DFT results

| formula | system | theory | mixing energy relative to isostructural MoSeTe and MoSeS sheets [meV atom⁻¹] |
|---|---|---|---|
| ordered MoSeTe0.5S0.5 | atomically thin sheet | SevenNet-l3i5 (machine-learned potential) | -14.87 |